DFT results

Calculations on the (1 0 0) facet of intermetallic WCoNi₂ (I4/mmm) (5.2 Å slab) with r2SCAN (remark: doubtful: the cells may be in different spin or electronic states, so their differences needn't come from the stated change) yield a density of states within about 0.2 eV of the Fermi energy of 0.799 states/eV per atom.

With vdW-DF-cx, we obtain for a film, in (001) orientation, of CrP₄ (chromium tetraphosphide) (approx. thickness 11 Å, As instead of the outermost P) a density of states within about 0.2 eV of the Fermi energy of 0.286 states/eV per atom, an electron spin polarization in an energy window around EF of -3.88 % and a largest atomic spin magnetic moment of 1.503 μB.

Calculations on the magnesium boride MgB (R-3m) with LDA yield a density of states within about 0.2 eV of the Fermi energy of 0.231 states/eV per atom and a mean Fermi velocity ⟨vF⟩ of 6.976 10⁵ m/s.

Calculations on the (10-10) facet of intermetallic Ti₂Ru₃Ga (P-3m1) (11.1 Å slab) with r2SCAN+SOC yield a density of states within about 0.2 eV of the Fermi energy of 0.433 states/eV per atom.